Computed values

- Sc3Au2Ga4 (C2/m): r2SCAN+SOC enthalpy of formation -0.77 eV per atom
- Sc$_2$LuLa$_3$O$_9$ (P3m1): HSE06 enthalpy of formation -3.51 eV per atom
- Pt7Co (Fm-3m): PET-OMat-S (machine-learned potential) enthalpy of formation -0.03 eV per atom
- Cd2NF (Fd-3m): r2SCAN enthalpy of formation -0.61 eV per atom